Simulation summary

DFT (r2SCAN) predicts that Al17Mo4S32 in P-4m2 has an enthalpy of formation of -1.2 eV per atom.
rev-vdW-DF2 gives copper(II) bromide (CuBr2) in C2/m an enthalpy of formation of -0.3 eV per atom. As measured, it has a formation enthalpy of -33.8 kcal/mol (298 K).